Simulation summary

hexagonal boron nitride, complex of a nitrogen antisite on the boron site and a nitrogen antisite on the boron site (NB–NB), at the measured lattice, charge -1, spin 1/2, about C1 symmetry, nucleus: B with 3 N at 1.43 to 1.44 Å, 2.43 Å from the atom with the most spin | r2SCAN on HSE06 geometries (remark: a lower, rearranged state exists) | ¹¹B nuclear quadrupole coupling eQV_zz/h: 3.60 MHz | atomic spin population (Voronoi partitioning): 0.011 electrons